{"compound": "C8H5NiS5", "space_group": "P2_1", "system": "at 3 GPa", "method": "MACE-MPA-0+D3(BJ) (machine-learned potential)", "remark": "doubtful: it relaxed to a cell whose proportions differ from the given one's by over 8%", "lowest optical phonon at the zone centre (negative if imaginary) [cm⁻¹]": 30.67}